r²SCAN+rVV10 predicts that AlH3(NMe3) adsorbed on α-cristobalite SiO2(101) with 4.9 single silanols per nm² (coverage 0.61 × 10¹⁴ cm⁻², molecular state) (remark: this method missed its lab check) has an E_slab+ads − E_slab − E_ads,free of -0.87 eV.